DFT results

NH2NH on β-Mo2N(001) with both Mo and N atoms in the terminating layer
functional: rev-vdW-DF2
minimum bond length from adsorbed-species nitrogen to surface molybdenum: 2.17 angstrom
intra-adsorbate N–H bond length: 1.03 angstrom
d(N–N) in the adsorbate: 1.46 angstrom

NH3 adsorbed on Mo(110) precovered with 2.3 (Cp) per nm², 1.75 nm² cell
functional: rev-vdW-DF2
minimum bond length from adsorbed-species nitrogen to surface molybdenum: 2.31 angstrom
longest N-H bond length in the adsorbate: 1.03 angstrom